Computed values

According to HSE06 hybrid DFT, H in an interstitial position in ordered Hf0.5Zr0.5O2 [P21] (chemically ordered alloy) (remark: this charge state isn't settled) has a distance from the H atom to its nearest neighbour, Zr (charge -3) of 1.93 Å.